compound	system	theory	remark	transition-state energy relative to the gas-phase molecule and pristine glass [eV]
Si40O40N18C10H14 model of amorphous SiOCN with 11 at.% hydrogen	reaction Si-O + HCl → Si-Cl + H-O of one molecule with one Si-O bond, lowest found in a search over such bonds	rev-vdW-DF2 on r2SCAN+rVV10 geometries	barely checked against measurements; the glass is a bond-switching model; probably about 0.2 eV too low, to judge by coupled cluster on molecules	0.38
amorphous SiO2 of ordinary density, built by bond switching	reaction Si-O + HCl → Si-Cl + H-O of one molecule with one Si-O bond, lowest found in a search over such bonds	PBE0-D3(BJ) on r2SCAN+rVV10 geometries	barely checked against measurements; the glass is a bond-switching model; probably about 0.2 eV too low, to judge by coupled cluster on molecules; the attacked bond doesn't fully break	0.54